{"compound": "Zr2Ir", "space_group": "I4/mcm, No. 140", "system": "(101) slab, film 6.4 angstroms in thickness", "method": "LDA", "DOS within ~0.2 eV of EF [states/eV per atom]": 1.218}
{"compound": "Hg4ZnSe5", "space_group": "R3m, No. 160", "system": "(11-20) slab, film 6.4 angstroms in thickness", "method": "r²SCAN+D3(BJ)", "CBM depth below vacuum [eV]": 4.41}
{"compound": "ZrTiSi2", "space_group": "Pmc21", "method": "PET-OMat-S (machine-learned potential)", "isotropic shear modulus μ (Hill approximation) [GPa]": 87.28, "Young's modulus (Voigt–Reuss–Hill average) [GPa]": 216.9}
{"compound": "CuAl5", "space_group": "Cmmm", "method": "PET-MAD-S 1.6 (machine-learned potential)", "V/N [A^3/atom]": 15.0}
{"compound": "Ge2SSe3", "space_group": "C2", "system": "B substituting for Ge (next to 2 S and 2 Se), 1 in 12", "method": "PBEsol", "lattice parameter along the a axis [angstrom]": 7.970, "b-axis length [angstrom]": 9.490, "c-axis lattice parameter [angstrom]": 7.956, "average distance from the dopant site to its 4 nearest neighbors [angstrom]": 1.989, "change in average atomic volume [%]": -3.511}
{"compound": "ScLaBiFeO6", "space_group": "R3, No. 146", "method": "LDA", "remark": "not the ground state; doubtful: it includes the strain energy of another functional's geometry", "mixing energy relative to ScBi2FeO6 and ScLa2FeO6 in the R3 structure [meV atom⁻¹]": 7.660}
{"compound": "W2MoSi6", "space_group": "C222", "system": "Nb substituting for Mo, 1 in 4", "method": "PBEsol", "calculated HOMO-LUMO gap [eV]": 0.000}
{"compound": "GaSb", "system": "(110) slab, film 8.8 angstroms in thickness", "method": "PW91", "remark": "doubtful: it includes the strain energy of another functional's geometry", "γ_surf [J/m²]": 0.47}
{"compound": "BaNa9", "space_group": "P-6m2", "system": "(11-20) surface, 3.9 Å film", "method": "PBE", "mean nearest-neighbour distance [angstrom]": 3.485, "extent of the slab's atomic coordinates along the surface normal [angstrom]": 3.655, "minimum interatomic distance [angstrom]": 3.388}
{"compound": "CdIn2Se4", "space_group": "P-42m", "system": "neutral Se vacancy, 28-atom cell, from the pure elements", "method": "SevenNet-l3i5 (machine-learned potential)", "defect formation enthalpy ΔHf [eV]": 2.02}
{"compound": "Si4GeC3", "space_group": "P-43m, No. 215", "method": "RPBE", "remark": "doubtful: it includes the strain energy of another functional's geometry", "formation enthalpy [eV atom⁻¹]": 0.21}
{"compound": "MgAl", "space_group": "Pmma, No. 51", "method": "LDA", "DOS within ~0.4 eV of EF [states/eV per atom]": 0.408}
{"compound": "MoAs", "space_group": "I4_1md, No. 109", "system": "(110) slab, film 7.1 angstroms in thickness", "method": "PBEsol", "γ_surf [J/m²]": 1.82}
{"compound": "Zn2SeTe", "space_group": "R3m, No. 160", "system": "neutral missing Zn atom (v_{Zn}) (next to 1 Se and 3 Te), 28-atom cell, μi = μi(pure element)", "method": "SevenNet-l3i5+D3(BJ) (machine-learned potential)", "defect formation enthalpy ΔHf [eV]": 1.57}
{"compound": "YF3", "space_group": "Pnma, No. 62", "system": "(010) slab, film 3.5 angstroms in thickness", "method": "PBE", "E_vac − E_VBM [eV]": 9.13}
{"compound": "rhombohedral Bi2Se3", "space_group": "R-3m, No. 166", "system": "freestanding sheet, 2-layer", "method": "r²SCAN+D3(BJ)", "E_vac − E_VBM [eV]": 5.78}